Simulation summary

Formula; System; Functional; Remark; Result
saddle point for O migration into the Si-terminated (011) surface of IrSi; axes b < a < c, the most weakly bound atom of an adsorbed layer of 5.1 O atoms/nm² (4 per cell), with the others left on the surface, between its most stable site on the surface and that up to 2.15 Å deep; rev-vdW-DF2; "the layer reconstructs the surface, and other reconstructions may be lower; a whole plane shifted sideways, so it may depend on the slab's size; rough, as the saddle is mainly a motion of other atoms; the saddle leads to a state with another adatom moved"; "lower of the two O vibrational frequencies perpendicular to the path (host atoms fixed) 367 1/cm; O vibrational frequency (higher of two transverse modes, frozen lattice) 381 1/cm"
O at a subsurface interstitial site of the Al/Co-terminated CoAl(110) surface; O adlayer at 4.4 at./nm² (3 at./cell), most weakly held atom buried at its energetically preferred site no more than 2.15 Å down, rest of the layer still on the surface; rev-vdW-DF2; -; "lowest of the three vibrational frequencies of O (host atoms fixed) 287 1/cm; middle of the three vibrational frequencies of O (host atoms fixed) 369 1/cm; highest of the three vibrational frequencies of O (host atoms fixed) 553 1/cm"
saddle point for O migration into the Si-terminated (011) surface of PtSi; b<a<c, 1.3 O/nm², between the preferred site no deeper than 2.37 Å and the preferred site at 2.37–4.73 Å depth; rev-vdW-DF2; -; "lower of the two O vibrational frequencies perpendicular to the path (host atoms fixed) 353 1/cm; O vibrational frequency (higher of two transverse modes, frozen lattice) 652 1/cm"
TS for O hopping inward at the stepped Ru(10-15) face; most weakly bound O adatom at a coverage of 4.9 atoms/nm² (5 per cell), the rest remaining adsorbed, between its most stable surface site and its most stable subsurface site within 2.15 Å of the surface; rev-vdW-DF2; -; "lower of the two O vibrational frequencies perpendicular to the path (host atoms fixed) 486 1/cm; O vibrational frequency (higher of two transverse modes, frozen lattice) 614 1/cm"
transition state for O penetration into the Ti(0001) surface; 1.9 O atoms per nm², between the lowest-energy surface and subsurface (depth ≤ 2.15 Å) sites; rev-vdW-DF2; magnetic, but relaxed without spin; "lower of the two O vibrational frequencies perpendicular to the path (host atoms fixed) 298 1/cm; O vibrational frequency (higher of two transverse modes, frozen lattice) 558 1/cm"